Calculated properties

compound & symmetry & system & method & remark & isotropic ¹¹⁵In hyperfine coupling a [MHz] & axial ¹¹⁵In hyperfine coupling b (A∥ = a + 2b) [MHz] \\
\hline
bixbyite indium sesquioxide & No. 206 & Ge replacing In adjacent to Zn replacing In, charge +1, spin 1/2, on the In site with 6 O at a mean 2.18 Å and the In site with 6 O at a mean 2.19 Å, about C1 symmetry, nucleus: In with 6 O at 2.14 to 2.26 Å, 4.71 Å from the atom with the most spin & DD-PBE0 on HSE06 geometries & a lower, rearranged state exists; the isotropic part lacks core polarization & -99.5 & 3.12 \\